compound	space group	system	theory	remark	result
orthorhombic scandium(III) molybdate	-	-	r2SCAN meta-GGA	-	specific heat at constant volume at 298 K 0.551 kJ/(kg K)
tetragonal RbAuO	I4/mmm	at 300 kelvin	r2SCAN meta-GGA	-	a-axis κ_ph within one 100 nm crystallite 1.2 W/(m K); single-grain lattice thermal conductivity κ_l (b axis, 100 nm grain) 1.2 W/(m K); lattice thermal conductivity κ_L of an individual 100 nm crystallite along the c axis 1.3 W/(m K)
ZnC2O4	P21/c	-	r2SCAN meta-GGA	-	E above hull 81 meV/atom; atomization energy per atom 5.34 eV atom⁻¹; mass density 3.50 g/cm^3
Mg2HfTiN4	P2/m	-	HSE06 + spin-orbit coupling	-	intrinsic σ/τ at 900 K 0.00060 ×10¹⁸ per Ω m s
tetragonal ZnMnWO6	P42nm	-	r2SCAN+U	-	F_vib including zero-point energy at 50 K 72 meV/atom; F_vib including zero-point energy at 100 K 71 meV/atom; F_vib including zero-point energy at 200 K 64 meV/atom; F_vib including zero-point energy at 298 K 49 meV/atom; F_vib including zero-point energy at 600 K -30 meV/atom; F_vib including zero-point energy at 1000 K -189 meV/atom
tetragonal HoBi2O4I	P4/mmm	at 600 kelvin	r2SCAN meta-GGA	-	lattice thermal conductivity (κ_l) along [100] 3.5 W/(m K); κ_lat (b axis) 3.5 W/(m K); lattice thermal conductivity κ_l in the c direction 0.74 W/(m K)
trigonal LaTiSbO6	P-31c	-	r2SCAN meta-GGA	-	electron Fröhlich coupling constant 4.49; stabilisation energy of the electron polaron 300 meV; average ħω_LO 65 meV
orthorhombic Sr2ZnS3	Pnma	-	r2SCAN meta-GGA	-	slope of the CB edge energy vs. temperature at room temperature in a fixed cell -0.19 meV/K; zero-point renormalization of the conduction band minimum at fixed lattice parameters -66 meV; CBM renormalization at room temperature without thermal expansion -101 meV
monoclinic BaMn2O(PO4)2	C2	at 300 kelvin	r2SCAN+U	-	lattice thermal conductivity (κ_l) along [100] 4.2 W/(m K); κ_lat (b axis) 2.8 W/(m K); lattice thermal conductivity κ_l in the c direction 1.2 W/(m K)
RbCd(CO3)F	P-6c2	-	r2SCAN meta-GGA	-	ordinary refractive index 1.639; n (E ∥ c) 1.516
orthorhombic Sr2MgBi2	Cmc21	-	r2SCAN and r2SCAN+rVV10	signs depend on the cell's orientation	Pockels coefficient r23 2.03 pm/V; Pockels coefficient r42 1.17 pm/V; Pockels coefficient r33 0.66 pm/V; Pockels coefficient r13 0.60 pm/V; Pockels coefficient r51 -0.25 pm/V
BaUTe4	C2/m	at 300 K	r2SCAN+rVV10	-	median mean free path of heat carriers 13 nm; median group velocity of heat-carrying phonons 1.5 km s⁻¹; κ-weighted median phonon relaxation time 8.7 ps
trigonal BaZn3(BO3)2F2	P-3	at 300 kelvin	r2SCAN meta-GGA	-	median mean free path of heat carriers 14 nm; median group velocity of heat-carrying phonons 2.4 km s⁻¹; κ-weighted median phonon relaxation time 5.3 ps
monoclinic Sr2GeTe2S2	P21/m	-	r2SCAN+rVV10	-	strontium phonon band centre 97 cm-1; germanium phonon band centre 198 cm-1; tellurium phonon band centre 83 cm-1; sulfur phonon band centre 232 cm-1
monoclinic CsHg2Br5	P21/m	-	r2SCAN+rVV10 and r2SCAN	-	ν of the strongest IR band 54 cm-1; absolute infrared intensity of the most intense band 85.8 km/mol; total IR intensity 477 km/mol; highest polar longitudinal optical phonon frequency 254 cm-1
cubic SrPo (strontium polonide)	Fm-3m	-	r2SCAN+rVV10 and r2SCAN	-	electron Fröhlich coupling constant 1.21; stabilisation energy of the electron polaron 22 meV; polaron mass for electrons 0.44 m_e; valence-band Fröhlich constant 1.32; binding energy of the hole polaron 24 meV; hole polaron effective mass 0.71 m_e